Simulation summary

Task: estimate the MEAM (force field) result for the (010) surface of PdNi3 [C2/m] (6.4 Å film).
Answer: E_surf 1.8 J/m²

Q: What does SCAN+rVV10 give for ordered Cs1.5K1.5H2F [C2, no. 5] (remark: doubtful: the cell and its end members may not have kept one structure)?
A: The excess enthalpy over a mechanical mixture of Immm K3H2F and Immm Cs3H2F is 24.68 meV atom⁻¹.

Q: What does PET-OMat-S (machine-learned potential) give for a Ti3FeIr2(110) slab [P4/mmm, no. 123] (8.2 Å thick)?
A: The E_surf is 2.2 J/m².

Task: estimate the vdW-DF3-opt2 result for HfTi4NbN6 [P3m1, no. 156].
Answer: DOS within ~0.4 eV of EF 0.420 states/eV per atom